When a neutral O-site vacancy in NaBiTi2O6 (R3) is calculated with r2SCAN meta-GGA, the change in net magnetic moment per vacancy is 0.00 μ_B. When a neutral N-site vacancy in Mn6N5 (C2/m) is calculated with r2SCAN meta-GGA, the change in net magnetic moment per vacancy is 1.1 μ_B. We ran r²SCAN+rVV10 on a neutral Cd vacancy in CaCdSb2 (Pnma) and found that its change in net magnetic moment per vacancy is 0.00 μ_B. We ran r2SCAN meta-GGA on a neutral Si-site vacancy in K2Ca2Si2O7 (P-31m) and found that its change in net magnetic moment per vacancy is 0.00 μ_B. When a neutral In-site vacancy in TlSe-type TlInS2 is calculated with r2SCAN meta-GGA, the change in net magnetic moment per vacancy is 0.00 μ_B. We ran r²SCAN+rVV10 on a neutral Hf-site vacancy in HfSe3 (P2_1/m) and found that its change in net magnetic moment per vacancy is 0.00 μ_B. When a neutral N-site vacancy in LaRuSiN (P4/nmm) is calculated with r2SCAN meta-GGA, the change in net magnetic moment per vacancy is 0.00 μ_B. When a neutral Ga-site vacancy in IrGa2 (Fm-3m) is calculated with r2SCAN meta-GGA, the change in net magnetic moment per vacancy is 0.00 μ_B. We ran r2SCAN meta-GGA on a neutral O vacancy in Ca5Al2Si3O14 (P1) and found that its change in net magnetic moment per vacancy is 0.00 μ_B. When a neutral Te-site vacancy in ordered Cd0.25Zn0.75Te (R3m) is calculated with r²SCAN+rVV10, the change in net magnetic moment per vacancy is 0.00 μ_B. We ran r2SCAN meta-GGA on a neutral Se-site vacancy in Cu2CdSnTe3Se (Cm) and found that its change in net magnetic moment per vacancy is 0.00 μ_B. We ran r2SCAN meta-GGA on a neutral O vacancy in Ru3IrO8 (Immm) and found that its change in net magnetic moment per vacancy is -0.16 μ_B.